Computed values

Y₂IrSi₂ (No. 127), (100) slab, 6.4 Å slab by r2SCAN+SOC → specific surface energy 1.58 J m-2
Sc₃NiZn₂ (No. 65), (100) slab, 11.6 Å slab by HSE06 (remark: doubtful: it includes the strain energy of another functional's geometry) → specific surface energy 1.28 J m-2
HfCu₂ (No. 191), (10-11) slab, 15.6 Å slab by r2SCAN+SOC (remark: doubtful: it includes the strain energy of another functional's geometry) → specific surface energy 1.80 J m-2
TaWGe (P-62m), (10-10) surface, 6.1 Å film by HSE06 (remark: doubtful: it includes the strain energy of another functional's geometry) → specific surface energy 2.64 J m-2
HfZrTi₂N₄ (No. 166), (11-20) slab, 6.2 Å slab by PBEsol → specific surface energy 2.96 J m-2
Ti3WNi2 (P4/mmm), (101) surface, 11.7 Å film by EAM (force field) → specific surface energy 1.92 J m-2
Ir₈Ni₃ (No. 12), (100) slab, 8.1 Å slab by optB88-vdW (remark: doubtful: it includes the strain energy of another functional's geometry) → specific surface energy 3.34 J m-2
InAl₃P₂Sb₂ (No. 160), (11-20) slab, 8.4 Å slab by HSE06 → specific surface energy 0.59 J m-2
B1 KBr, (001) slab, 13.1 Å slab by LDA (remark: doubtful: it includes the strain energy of another functional's geometry) → specific surface energy 0.17 J m-2
LaAs₂ (No. 14), (010) slab, 13.7 Å slab by r2SCAN+SOC (remark: doubtful: it includes the strain energy of another functional's geometry) → specific surface energy 0.79 J m-2
NaBa2RuO6 (Fm-3m), (110) surface, 5.8 Å film by PBEsol → specific surface energy 0.59 J m-2
LaRu2NiGa4 (R-3m), (10-10) surface, 6.0 Å film by r2SCAN → specific surface energy 1.66 J m-2
ordered Mg₀.₈Zn₀.₂Cu (No. 123), (110) slab, 4.4 Å slab by HSEsol (remark: doubtful: it includes the strain energy of another functional's geometry) → specific surface energy 1.04 J m-2
CsPbBr₃ (No. 63), (100) slab, 6.7 Å slab by PBEsol → specific surface energy 0.22 J m-2
CaVGe₃ (No. 194), (10-10) slab, 15.9 Å slab by HSE06 (remark: doubtful: it includes the strain energy of another functional's geometry) → specific surface energy 0.91 J m-2
Pd₄Ag₃ (No. 139), (001) slab, 14.0 Å slab by r2SCAN+D3(BJ)-ATM (remark: doubtful: it includes the strain energy of another functional's geometry) → specific surface energy 1.26 J m-2
Y₂Pt₃Cu (No. 194), (10-10) slab, 4.7 Å slab by HSE06 (remark: doubtful: it includes the strain energy of another functional's geometry) → specific surface energy 1.55 J m-2
B4P2AsSb (R3m), (11-20) surface, 8.4 Å film by r2SCAN+D4 → specific surface energy 1.54 J m-2
Mg₂Y₃Ag (No. 123), (110) slab, 10.4 Å slab by BLYP (remark: doubtful: it includes the strain energy of another functional's geometry) → specific surface energy 0.84 J m-2
anti-K2NiF4-type K₄OBr₂, (100) slab, 5.1 Å slab by r2SCAN → specific surface energy 0.20 J m-2
KAuCdS₂ (No. 13), (010) slab, 10.7 Å slab by vdW-DF-C09 → specific surface energy 0.72 J m-2
WMo₂Cr (No. 99), (110) slab, 4.3 Å slab by PBEsol → specific surface energy 3.11 J m-2
Y2ZrAs3 (I4/mmm), (110) surface, 8.4 Å film by HSEsol (remark: doubtful: it includes the strain energy of another functional's geometry) → specific surface energy 0.76 J m-2
SnZnO₂ (No. 6), (010) slab, 15.3 Å slab by vdW-DF2 (remark: doubtful: it includes the strain energy of another functional's geometry) → specific surface energy 0.42 J m-2